First-principles data

LDA predicts that a neutral Al-on-La antisite (7-fold site) in La2AlSi [Pmc21] (32-atom cell, from the pure elements) (remark: doubtful: it includes the strain energy of another functional's geometry) has a defect formation enthalpy ΔHf of 2.12 eV. r2SCAN+D3(BJ)-ATM predicts that O_i⁰ in Hf5SSe9 [P3m1, no. 156] (45-atom cell, from the pure elements) has a defect formation enthalpy ΔHf of -1.63 eV. BEEF-vdW gives Ca_Mg⁰ (site 2 of 3) in Mg5CaSe6 [C2/m, no. 12] (36-atom cell, from the pure elements) (remark: doubtful: it includes the strain energy of another functional's geometry) a defect formation enthalpy ΔHf of -1.36 eV. r2SCAN+rVV10 gives a neutral Cd vacancy (site 2 of 4) in Cd4HgSSe4 [Imm2] (30-atom cell, from the pure elements) a defect formation enthalpy ΔHf of 3.97 eV. MACE-MPA-0 (machine-learned potential) gives a neutral As interstitial in SrAs [Immm] (32-atom cell, Sr-rich) a defect formation enthalpy ΔHf of 2.09 eV. r2SCAN gives V_Sc⁰ in In2ScS4 [Imma, no. 74] (28-atom cell, from the pure elements) a defect formation enthalpy ΔHf of 3.32 eV. r2SCAN+D3(BJ)-ATM gives Sn_Pd⁰ (site 1 of 3) in SnPd5 [Cmmm, no. 65] (36-atom cell, Pd-rich) a defect formation enthalpy ΔHf of 1.87 eV. PBEsol gives a neutral P-on-Al antisite (next to 1 As and 3 P) in Ga3Al3P4As2 [Cm] (36-atom cell, from the pure elements) a defect formation enthalpy ΔHf of 2.73 eV. AM05 gives V_Cu⁰ (site 2 of 3) in Al6Cu5Ni [Cmmm, no. 65] (36-atom cell, from the pure elements) (remark: doubtful: it includes the strain energy of another functional's geometry) a defect formation enthalpy ΔHf of 0.25 eV. MACE-MPA-0 (machine-learned potential) predicts that Ge_Ni⁰ (next to 1 Ge, 4 Ni and 5 Si) in Ni3GeSi2 [P2_1/m, no. 11] (24-atom cell, from the pure elements) has a defect formation enthalpy ΔHf of 2.72 eV. r2SCAN predicts that a neutral Sr-on-Pd antisite (site 1 of 4) in Sr2Pd3AsP2 [Immm] (32-atom cell, from the pure elements) has a defect formation enthalpy ΔHf of 0.91 eV. TM gives a neutral Cu interstitial in SnSi7 [P21/m] (32-atom cell, Si-rich) (remark: doubtful: it includes the strain energy of another functional's geometry) a defect formation enthalpy ΔHf of 0.94 eV. AM05 predicts that Cd_Sn⁰ in SnCd2O4 [C2/m, no. 12] (28-atom cell, from the pure elements) (remark: doubtful: it includes the strain energy of another functional's geometry) has a defect formation enthalpy ΔHf of 4.88 eV. GAM predicts that V_Al⁰ in Heusler AlCu2Hf (32-atom cell, from the pure elements) has a defect formation enthalpy ΔHf of 3.90 eV. PBEsol gives Ag_S⁰ in HfAg3NaS4 [P-43m, no. 215] (36-atom cell, from the pure elements) a defect formation enthalpy ΔHf of 4.27 eV. r2SCAN gives V_Al⁰ in Al2CuMo [Cmmm, no. 65] (32-atom cell, from the pure elements) a defect formation enthalpy ΔHf of 2.72 eV. PET-OMAD-S (machine-learned potential) predicts that a neutral Ca vacancy in CaAu2Si2 [I4/mmm] (25-atom cell, from the pure elements) has a defect formation enthalpy ΔHf of 3.33 eV. HSE06 gives V_Ge⁰ (site 2 of 4) in Ni5Pt3Ge5Si3 [Cm, no. 8] (32-atom cell, from the pure elements) (remark: doubtful: it includes the strain energy of another functional's geometry) a defect formation enthalpy ΔHf of 1.66 eV. r2SCAN gives a neutral As vacancy (site 2 of 3) in Ga7As3Sb4 [Cm] (42-atom cell, from the pure elements) (remark: doubtful: a label or description may not fit the structure that was computed) a defect formation enthalpy ΔHf of 2.98 eV. OFR2 predicts that V_Te⁰ in MoTaSe3Te [Pmm2, no. 25] (24-atom cell, from the pure elements) (remark: doubtful: it includes the strain energy of another functional's geometry) has a defect formation enthalpy ΔHf of 2.25 eV. r2SCAN gives V_Cu⁰ in In4CuAu [P4/mmm, no. 123] (24-atom cell, from the pure elements) (remark: doubtful) a defect formation enthalpy ΔHf of 0.60 eV. r2SCAN+D3(BJ) gives a neutral V-on-Te antisite (next to 1 Ag and 2 V) in SrAgVTe3 [P21/m] (24-atom cell, from the pure elements) (remark: doubtful: it includes the strain energy of another functional's geometry) a defect formation enthalpy ΔHf of 2.85 eV. WC predicts that Al_i⁰ in Al4CdP4Se [R3m, no. 160] (40-atom cell, from the pure elements) (remark: doubtful: it includes the strain energy of another functional's geometry) has a defect formation enthalpy ΔHf of 2.93 eV. rVV10 gives V_F⁰ in CoS2O6F2 [P-3, no. 147] (33-atom cell, from the pure elements) a defect formation enthalpy ΔHf of 3.21 eV.